α-quartz SiO2(0001) with 9.7 geminal silanols per nm², surface Si atom (bonded to 3 O, and to C of the adsorbate; 1.0 Å below the adsorbate-free surface's top heavy atom) beside reacted CF2 (turned into CHF2O (with OH from the slab, on Si)), coverage 0.70 per nm² by HSE06 ΔSCF on r2SCAN+rVV10 geometries (remark: its lab check passed, but had no case like this; other products may be lower) => silicon 2p3/2 ionisation energy referred to the adsorbate-free surface's vacuum level after calibration against a single measured line 108.37 eV, Si 2p3/2 binding energy shift relative to the substrate peak -0.37 eV